Computed values

Q: What does LAK on r2SCAN geometries give for an O atom (bonded to 1 In and 2 Ga; 3.58 Å from the defect) at interstitial H (charge -1; as a hydroxyl; nearest metals In at 2.5 Å, In at 2.7 Å, Zn at 2.7 Å, In at 2.7 Å and In at 2.9 Å) in low-density non-crystalline InGaZnO<sub>4</sub> (mass density 5.53 g/cm³) (remark: such values missed their lab check; a learned potential made the glass; metals trap two of the electrons, and in HSE06 such forms are almost never as stable as charge +1; includes a lasting rearrangement of the glass)?
A: The NQCC C_Q for ¹⁷O is 4.92 MHz.